DFT results

Calculations on YF3(001) covered by Ir(111) with r²SCAN+rVV10 yield an interfacial separation of 2.23 angstrom. With r²SCAN+rVV10, we obtain for Li2CO3(001) covered by Ag(001) an interfacial separation of 2.54 angstrom. With r²SCAN+rVV10, we obtain for Pd(111) on ZrO2(100) (polar orthorhombic hafnia structure) an interfacial separation of 1.73 angstrom. Calculations on Pt(111) on Si-ended La2SiO5(010) (X1 oxyorthosilicate structure) with r²SCAN+rVV10 yield an interfacial separation of 2.04 angstrom.